Calculated properties

We ran r²SCAN on Re3Ni in P63/mmc and found that its phonon-limited resistivity at 300 K along the best direction is 8.12 μΩ cm. We ran r²SCAN on ordered Mg<sub>0.75</sub>Cd<sub>0.25</sub> in P6<sub>3</sub>/mmc, #194 and found that its phonon-limited resistivity at 300 K along the best direction is 6.29 μΩ cm. We ran r²SCAN on WRh<sub>3</sub> in P6<sub>3</sub>/mmc, #194 and found that its phonon-limited resistivity at 300 K along the best direction is 19.03 μΩ cm.